Calculated properties

MACE-MPA-0 (machine-learned potential) predicts that HfZrCl8 (P2, No. 3) (remark: doubtful: it includes the strain energy of another functional's geometry) has an excess enthalpy over a mechanical mixture of P2/c HfCl4 and P2/c ZrCl4 of -1.535 meV atom⁻¹.